Simulation summary

## Al(CH3)Cl adsorbed on Al/Ni-terminated NiAl(110)
optB88-vdW//rev-vdW-DF2 results
remark: the same calculation in rev-vdW-DF2 missed its lab check
formation energy (against Al(s), CH4(g), HCl(g) and H2(g)): -1.92 eV

## atomic H adsorbed on Al/Ir-terminated IrAl(110) precovered with 3.9 Al per nm², surface cell area 1.02 nm²
r2SCAN+rVV10//rev-vdW-DF2 results
remark: the same calculation in rev-vdW-DF2 missed its lab check on clean surfaces
formation energy (against H2(g)): -0.77 eV
change in adsorption energy from the clean surface (positive if weaker): -0.03 eV